{"compound": "NbHf₃C₄", "space_group": "No. 221", "system": "dilute solid solution of silver", "method": "r²SCAN", "E_sol(Ag_C) [eV]": 4.50, "enthalpy of solution of Ag substituting for C at the solubility limit [eV]": 4.50, "volume change per Ag atom substituting for C [Å3]": 15.3}
{"compound": "Hf₃ScC₄", "space_group": "No. 221", "system": "dilute solid solution of silver", "method": "r²SCAN", "E_sol(Ag_C) [eV]": 3.11, "enthalpy of solution of Ag substituting for C at the solubility limit [eV]": 3.11, "volume change per Ag atom substituting for C [Å3]": 16.6}